Calculated properties

Formula	Space group	System	Functional	Result	measured
ferroelectric lithium tantalate	#161	-	PBEsol0	calculated widest gap near the Fermi level 6.097 eV; calculated gap between filled and empty levels 6.097 eV	band gap = 4.7 eV
intermetallic YTiIr2Al	#119	neutral V_Y defect, pure-element reservoirs, 25-atom supercell	rVV10+SOC	formation energy 3.9 eV	-
WC-type MoN	P-6m2	Na substituting for Mo, 1 in 27	HSE06	density of states within about 0.4 eV of the Fermi level 0.403 states/eV per atom	-
RuCo2Ni2Si10 (ruthenium cobalt nickel silicide)	#139	-	r²SCAN	formation energy -0.4 eV per atom	-